Computed values

* a-In–Ga–Zn–O with cation ratio In:Ga:Zn = 3:2:1, random atom, no defects introduced: LAK ΔSCF on r²SCAN geometries (remark: not checked against measurements; a learned potential made the glass) mean O 1s binding-energy shift of the 4 sites coordinated by 2 In and 1 Ga, referenced to the mean for O in the defect-free film -0.01 eV, mean O 1s binding-energy shift of the 3 sites coordinated by 3 In and 1 Ga, referenced to the mean for O in the defect-free film 0.07 eV, Zn 2p core-level shift (CLS) averaged over 4 sites and referenced to the mean Zn binding energy in the defect-free film -0.02 eV, lowest of 4 site-resolved zinc 2p binding-energy shifts, with the zinc mean in the defect-free film taken as zero -0.29 eV, maximum ΔEB(Zn 2p) over 4 sites, referenced to the mean for Zn in the defect-free film 0.25 eV, Zn 2p ΔBE spread (1σ over 4 sites) 0.23 eV
* dimerized Si(100) (2×1) with a monolayer of Cl, one on each dimer atom, C atom (in C3H6O2; bonded to 2 H and 2 C) of reacted EtCOOH (inserted into a surface Si-Si bond), coverage = 0.85/nm2: HSE06 ΔSCF on r²SCAN+rVV10 geometries (remark: other products may be lower) binding energy Eb of the carbon 1s level with respect to the vacuum level of the surface without adsorbates (calibrated to one measured line) 290.24 eV
* V_O at the 180° (100) domain wall in orthorhombic Pca2_1 ZrO₂, with the tetragonal pattern reversed and the polar layers in register, charge +2, defect at (0.25, 0.75, 0.25) of the non-polar parent's cell, 3-fold O site, one defect per 51 Å² of wall, wall moving with oxygen crossing the cation plane: r²SCAN on r²SCAN+rVV10 geometries (remark: not checked against measurements) Eb of the pristine domain wall (same wall area) 0.071 eV
* a-HfO₂/a-InGaZn₄O₇ stack, added N atom (bonded to 1 N at 1.51 Å, 1 Ga at 1.86 Å, 1 Zn at 1.99 Å and 1 Hf at 2.09 Å; 0.5 Å into the amorphous InGaZn4O7 from the interface) at an O vacancy with 2 N in place of 2 O beside it (charge +2; 0.8 Å into the amorphous InGaZn4O7 from the interface) in a stack: HSE (remark: one small model of the interface; includes a wider rearrangement of the stack; atoms move off their sites) ground-state intrinsic atomic orbital (IAO) charge on the nitrogen atom -0.79 e
* gas-phase dissociative electron attachment e⁻ + GeMe2Et → GeMe2⁻ + C2H5: r²SCAN-D4//ωB97X-D3(BJ) (remark: not checked against measurements) thermochemical threshold at 0 K 1.18 eV
* dissociation of adsorbed cyclo[CH₂CH₂CH₂CH₂CH₂CH₂CH₂CH₂] into cyclo[CH₂CH₂CH₂CH₂CH₂CH₂CH₂CH]* and H* on Rh(111): r²SCAN+rVV10//rev-vdW-DF2 (remark: not checked against measurements; the slab's lower magnetic state isn't used) reaction energy relative to isolated adsorbed species, without coadsorbate interactions -0.03 eV
* reaction TiBr₄* + H* → TiBr₃* + HBr* on Al-terminated γ-TiAl(110): harmonic transition-state theory on RPBE//rev-vdW-DF2 (remark: only an estimate, as no saddle converged) base-10 logarithm of the per-site forward rate constant in s⁻¹ at 200 °C and unit coverages -4.6, base-10 logarithm of the per-site forward rate constant in s⁻¹ at 300 °C and unit coverages -1.2, base-10 logarithm of the per-site forward rate constant in s⁻¹ at 400 °C and unit coverages 1.1
* reaction CF₃SH(g) + e⁻ → CF₃⁻(g) + SH(g), parent molecule: trifluoromethanethiol: ωB97M-V//ωB97X-D3(BJ) (remark: not checked against measurements) thermochemical threshold at 0 K 1.52 eV
* gaseous Ga(tBu)2⁻, anion of: bis(tert-butyl)gallium: ωB97M-V//ωB97X-D3(BJ) lowest-energy spin multiplicity 1
* amorphous InGaZnO4 (cooled at 270 K/ps), O atom (neighbours Ga at 1.82 Å (which has 3 O), Ga at 1.83 Å (4 O), Zn at 2.02 Å (5 O); 2.79 Å from the defect) at an O vacancy (charge +1; the missing O was bonded to 1 Ga and 2 Zn; nearest metals Ga at 1.6 Å, Zn at 2.0 Å, Zn at 2.4 Å, Ga at 2.7 Å and Ga at 2.7 Å): LAK on r²SCAN geometries (remark: not checked against measurements; a learned potential made the glass; this form is never the stable one in HSE06) ¹⁷O Fermi contact term -66.0 MHz, smallest-magnitude principal value of the ¹⁷O hyperfine tensor -57.3 MHz, ¹⁷O hyperfine principal value (intermediate in magnitude) -57.8 MHz, largest-magnitude principal component of the oxygen-17 hyperfine interaction -82.9 MHz
* Rb2Au3 (Immm), r2SCAN structure, axes a < b < c: r²SCAN + Boltzmann transport with a constant mean free path (remark: this method missed its lab check; so anisotropic that a polycrystal's value can lie far from the mean) 1/(e·abs(mean RH)) at 295 K 1.49 ×10²² cm⁻³, Hall mobility at 295 K normalized to a 1 nm mean free path 1.37 cm² V⁻¹ s⁻¹
* Cr-doped Σ7 (213̄0)[0001] symmetric tilt grain boundary of hcp Ru, Γ = 1/0.61 atoms/nm²: RPBE (remark: only its sign in r2SCAN was checked against measurements; the host has moments that may be an artifact) change in ideal work of separation per segregant atom, Rice-Wang thermodynamic model, segregant remaining at its as-fractured site (negative if embrittling) -0.10 eV